Simulation summary

(0001) surface of β-Si$_3$N$_4$ bearing 6.0 NH$_2$ and 6.0 NH per square nanometer, band of the symmetric N-H stretch of weakly hydrogen-bonded NH2 bonded to Si (7 modes per cell) at the reacting site before the step N-H* + MoCl5 → N-MoCl4* + HCl, lateral cell size 1.5 nm² by rev-vdW-DF2 -> average bond length for the stretching mode 1.021 Å